[PBEsol+DMFT] W4Mn (I4/m), (100) surface, 3.4 Å film: largest lasting moment of a d shell in the paramagnet = 3.296 μB, largest instantaneous moment of a d shell = 3.480 μB
[PBEsol+DMFT] Ba2Cu2CoO2S2 (I4/mmm), neutral Co vacancy, 36-atom cell: largest lasting moment of a d shell in the paramagnet = 2.546 μB, largest instantaneous moment of a d shell = 2.637 μB
[PBEsol+DMFT] MnAl (P4/mmm), Sb substituting for Al, 1 in 16: largest lasting moment of a d shell in the paramagnet = 2.272 μB, largest instantaneous moment of a d shell = 2.768 μB
[PBEsol+DMFT] La2FeAlO6(100) surface (No. 87), 8.1 Å slab (remark: not the ground state): largest lasting moment of a d shell in the paramagnet = 4.692 μB, largest instantaneous moment of a d shell = 4.721 μB
[PBEsol+DMFT] Cr4AgZnSe8 (I-4m2), Bi substituting for Se (next to 1 Ag and 3 Cr), 1 in 16: largest lasting moment of a d shell in the paramagnet = 3.592 μB, largest instantaneous moment of a d shell = 3.771 μB
[PBEsol+DMFT] Mg3HfNi4 (P4/mmm): largest lasting moment of a d shell in the paramagnet = 0.101 μB, largest instantaneous moment of a d shell = 0.981 μB, mass enhancement of the quasiparticles = 1.242
[PBEsol+DMFT] Ta2CrB6 (No. 191): largest lasting moment of a d shell in the paramagnet = 1.273 μB, largest instantaneous moment of a d shell = 2.230 μB
[PBEsol+DMFT] Cr3CoTe8 (No. 12): largest lasting moment of a d shell in the paramagnet = 3.147 μB, largest instantaneous moment of a d shell = 3.404 μB
[PBEsol+DMFT] corundum-type V2O3(10-11) surface, 4.0 Å slab: largest lasting moment of a d shell in the paramagnet = 1.472 μB, largest instantaneous moment of a d shell = 1.979 μB
[PBEsol+DMFT] SrMn2F6 (No. 12), chromium atom occupying a manganese lattice site (Cr_Mn), sublattice concentration 1/8 (remark: not the ground state): largest lasting moment of a d shell in the paramagnet = 4.920 μB, largest instantaneous moment of a d shell = 4.928 μB
[PBEsol+DMFT] TiPdIn, (10-10) film, about 8 Å thick: largest lasting moment of a d shell in the paramagnet = 0.486 μB, largest instantaneous moment of a d shell = 1.725 μB, mass enhancement of the quasiparticles = 1.325
[PBEsol+DMFT] BaRhPdSb2 (P4/nmm): largest lasting moment of a d shell in the paramagnet = 0.045 μB, largest instantaneous moment of a d shell = 1.122 μB, mass enhancement of the quasiparticles = 1.047
[PBEsol+DMFT] MnCo2Sn (No. 123), neutral manganese vacancy (V_Mn), 32-atom supercell: largest lasting moment of a d shell in the paramagnet = 3.618 μB, largest instantaneous moment of a d shell = 3.757 μB
[PBEsol+DMFT] orthorhombic BeSiN2 (Pna21), V substituting for Si, 1 in 8: largest lasting moment of a d shell in the paramagnet = 1.036 μB, largest instantaneous moment of a d shell = 1.669 μB
[PBEsol+DMFT] cubic AlN (No. 216), cobalt atom occupying an aluminum lattice site (Co_Al), sublattice concentration 1/27: largest lasting moment of a d shell in the paramagnet = 3.588 μB, largest instantaneous moment of a d shell = 3.641 μB
[PBEsol+DMFT] SrFeRhAs2(100) surface (No. 119), 4.0 Å slab: largest lasting moment of a d shell in the paramagnet = 2.227 μB, largest instantaneous moment of a d shell = 2.517 μB